crystal  symmetry  theory  result
MoOF  No. 12  r²SCAN+U+rVV10  in-plane electron effective mass 2.4 m₀; electron DOS effective mass 9.7 m₀; Nc at 300 K 7.5e+20 cm^-3; spacing of the two lowest conduction bands in the spin channel of the CBM 0.00 eV; effective mass of holes 5.0 m₀; in-plane mh* 3.4 m₀
BaSi2S5  No. 227  r²SCAN+rVV10  average volume of barium atoms by Bader partitioning 28.0 Å³; average volume of silicon atoms by Bader partitioning 5.6 Å³; average volume of sulfur atoms by Bader partitioning 31.9 Å³
Fr2SrP2O7  C2/c  DFT-r2SCAN  3p-projected electron count per P site in the occupied bands 1.1; VBM-referenced center of mass of the occupied P 3p partial DOS -4.71 eV; 2p-projected electron count per O site in the occupied bands 5.1; VBM-referenced center of mass of the occupied O 2p partial DOS -2.28 eV
Cu3TaTe2Se2  No. 35  DFT-r2SCAN  r2SCAN band gap without spin-orbit coupling 1.33 eV